r2SCAN+rVV10 gives ScCu2Si2 (space group I4/mmm) an asymmetry parameter of the electric field gradient at the scandium site of 0.00 and an absolute value of CQ for ⁴⁵Sc of 5.79 MHz.
hybrid DFT (HSE06) gives ScNiAs (space group Pnma) a calculated Eg of 0.0 eV.
r2SCAN+rVV10 predicts that ZnP2S3 (space group P3) has a calculated Eg of 2.6 eV.
DFT-PBE predicts that intermetallic Ba2PtBi2 (space group Imm2) has a calculated density of 8.28 g/cm³, an energy relative to the most stable decomposition products of 42 meV per atom, an E_coh of 3.65 eV/atom and a density of states at the Fermi energy of 0.30 per eV per atom.
PBEsol with the coupling to phonons predicts that LiRh6B4 (space group P-6m2) has an electronic specific heat coefficient γ of 14.92 mJ/(mol K²).
DFT (r2SCAN) predicts that the scandium indium sulfide ScInS2 (space group P6_3/mmc) has a calculated density of 4.13 g/cm³, an energy relative to the most stable decomposition products of 42 meV per atom and an E_coh of 4.59 eV/atom.
DFT (r2SCAN) predicts that the beryllium arsenide BeAs (space group P2_1/m) has a ΔEf of -0.2 eV/atom.
hybrid DFT (HSE06) predicts that K2LiAlH3F3 (space group R-3m) has a calculated min. direct gap of 4.79 eV.
r2SCAN with independent particles and HSE06's gap gives Ti3O3N2 (space group Cmcm) a high-frequency dielectric constant ε∞ in the independent-particle approximation of 6.87, an Abbe number of 10.4, a polarization anisotropy of the absorption onset of 0.57 eV, a maximum theoretical power conversion efficiency (PCE) of a solar absorber layer 500 nm thick of 5.6 % and an absorption coefficient at 589 nm of 0.00 per μm.
DFT (r2SCAN) predicts that the lanthanum copper oxide LaCuO3 (space group R-3c) has a r2SCAN harmonic volumetric specific heat at 298 K of 2.96 MJ/(m³·K).
r2SCAN+rVV10 gives Li2CaTeI2 (space group I4/mmm) a calculated density of 4.14 g/cm³, an energy relative to the most stable decomposition products of 29 meV per atom and an E_coh of 3.33 eV/atom.
DFT (r2SCAN) gives Cu2P2SeS (space group P21) a ΔEf of -0.2 eV/atom.
r2SCAN+rVV10 predicts that CuCd2I5 (space group Cmcm) has an energy separation to the next band at the valence band maximum of 0.00 eV, a minimum energy separation to the next conduction band for states near the CBM of 0.12 eV, a minimum energy spacing between the highest and second-highest valence bands near the band edge of 0.00 eV, an in-plane m*h,min of 0.57 m₀ and a hole mass anisotropy ratio m*_max/m*_min in the layer plane of 88.2.
DFT (r2SCAN) predicts that sodium tetrachloroiodate (space group I4/mcm) has an electronic part of the relative permittivity (εel) of 3.92, a minimum optical vibrational frequency of 55 cm⁻¹, a highest zone-centre vibrational frequency including the LO shift of 306 cm⁻¹ and a ν(Na) for oscillation in unison with its own images of 101 cm⁻¹.
r2SCAN+rVV10 predicts that the potassium gold sulfide K3AuS3 (space group Immm) has an atomic volume of 27 Å3/atom.
DFT (r2SCAN) gives FeRu4Os (space group P-6m2) a magnetization M of 0.0 Bohr magnetons per atom.